Computed values

At the r²SCAN+rVV10 level, the reaction [C6H6N]* + HfCl4 → Cl* + [C6H6N]HfCl3 at a full inhibitor layer of aniline (bound by aniline + NH2* → C6H6N* + NH3; 3.8 per nm²) on amine-functionalized monoclinic HfO2(001) bearing 3.8 bridging NH2 and 3.8 bridging OH groups per square nanometer (1.06 nm² periodic slab model) (remark: not checked against measurements; the slab has a lower form) shows a reaction energy including product desorption, relative to the separated reactants of 1.12 eV.